Calculated properties

Within ωB97X, NaAg3HfS4 (space group P-43m) is found to have a calculated Eg^dir of 7.392 eV.